BaLa$_{2}$Co(11$\bar{2}$0) slab (space group P$\bar{3}$m1, trigonal), 6.1 Å slab
functional: MACE-MPA-0 (machine-learned potential)
γ$_{surf}$: 0.54 J/m^2

Hf2NiZnN (space group P4/nmm), (100) surface, 10.2 Å film
functional: r2SCAN+SOC
remark: doubtful: it includes the strain energy of another functional's geometry
γ$_{surf}$: 1.76 J/m^2

NiGe(001) slab (space group P4/nmm, tetragonal), 14.4 Å slab
functional: PBEsol
γ$_{surf}$: 1.40 J/m^2

Cd$_{3}$Hg$_{2}$S$_{4}$Te(010) slab (space group Imm2, orthorhombic), 8.5 Å slab
functional: PET-OMat-S (machine-learned potential)
γ$_{surf}$: 0.21 J/m^2

Ca2CuF8 (space group C2/m), (100) surface, 8.9 Å film
functional: SevenNet-0+D3(BJ) (machine-learned potential)
γ$_{surf}$: 0.61 J/m^2

SrMg2Rh (space group Cmcm), (001) surface, 4.0 Å film
functional: PET-OMAD-S (machine-learned potential)
γ$_{surf}$: 0.79 J/m^2

Co$_{2}$Ni(110) slab (space group I4/mmm, tetragonal), 6.9 Å slab
functional: r2SCAN
remark: doubtful: it includes the strain energy of another functional's geometry
γ$_{surf}$: 2.47 J/m^2

Ca2AgN (001) (space group Cmcm), 4.9 Å film
functional: HSE12+SOC
remark: doubtful: it includes the strain energy of another functional's geometry
γ$_{surf}$: 0.57 J/m^2

rock-salt KBr(001) slab, 19.7 Å slab
functional: HSE06
γ$_{surf}$: 0.11 J/m^2

BaSnO$_{3}$(11$\bar{2}$0) slab (space group R$\bar{3}$, rhombohedral), 8.5 Å slab
functional: HSE12
remark: doubtful: it includes the strain energy of another functional's geometry
γ$_{surf}$: 0.72 J/m^2

IrGa$_{2}$O$_{6}$(100) slab (space group Pnnm, orthorhombic), 9.0 Å slab
functional: PBEsol
γ$_{surf}$: 0.75 J/m^2

Cu$_{2}$InAlS$_{4}$(100) slab (space group I$\bar{4}$2m, tetragonal), 13.5 Å slab
functional: PET-MAD-S 1.6 (machine-learned potential)
γ$_{surf}$: 0.97 J/m^2